Formula & Symmetry & System & Method & Result \\
\hline
Be$_{2}$Si$_{2}$As$_{3}$P & C2, #5 & interstitial hydrogen & r2SCAN with HSE06 band edges & transition level above valence band (+1/-1) 0.97 eV; transition level below conduction band (+1/-1) 0.63 eV \\
Ba2MgBi2 & Cmc21 & C on Bi's site, site 4a at 0 0.17 0.73 & HSE & transition level above valence band (0/-1) 0.47 eV; transition level below conduction band (0/-1) 0.48 eV \\